{"formula": "NbWSi2", "sg": "Pmmm", "case": "at 3 GPa", "xc": "LDA", "density of states within about 0.2 eV of the Fermi level [states/eV per atom]": 0.532, "mean Fermi velocity [10⁵ m/s]": 6.656}